crystal  space group  method  minimum Pd–Bi interatomic distance [Å]  minimum Ca–Pd interatomic distance [Å]  minimum Ca–Bi interatomic distance [Å]
Ca3PdBi3  #12  r²SCAN+rVV10  2.76  3.14  3.19